First-principles data

Sn3Ge2C9 (R3m), at 1.5 GPa
functional: rev-vdW-DF2
N(E) within ~0.4 eV of EF: 0.123 states/eV per atom